r2SCAN with a full core hole predicts that an O atom (of a hydroxyl; neighbours Ga at 2.02 Å (which has 5 O), Zn at 2.07 Å (5 O), In at 2.23 Å (5 O); H at 0.974 Å; 0.97 Å from the defect) at interstitial H (charge +1; as a hydroxyl; nearest metals Zn at 2.6 Å, Ga at 2.7 Å, In at 2.7 Å, Zn at 2.7 Å and Zn at 2.8 Å) in amorphous InGaZnO4 generated with a cooling rate of 270 K/ps (remark: such values missed their lab check; a learned potential made the glass) has an O K-edge NEXAFS onset shift referenced to the same atom without the defect of 1.91 eV and a shift in the center of gravity of the O K-edge absorption relative to the same atom without the defect of 1.26 eV.
r2SCAN+rVV10 predicts that the reaction MoOCl4 → MoOCl4* (with its Mo=O added across a bond of the surface's Si, which opens) on dried amorphous SiO2 with 1.4 × 10¹⁴ free OH/cm² and strained, exposed surface Si (1.45 nm² supercell) (remark: one patch of a glass that a learned potential made; the slab has a lower form) has a final-state (FS) bond length of the new Mo–O bond of 1.88 Å and a final-state (FS) bond length of the new O–Si bond of 1.66 Å.